First-principles data

Sc2Ni2Sn [Immm]; DFT (PBEsol); density of states within about 0.2 eV of the Fermi level: 0.663 states/eV per atom; shear modulus (Hill average): 33.33 GPa; Young's modulus (Hill average): 91.24 GPa; Poisson's ratio (Hill average): 0.369; longitudinal speed of sound in a polycrystal: 4.976 km/s; transverse speed of sound in a polycrystal: 2.270 km/s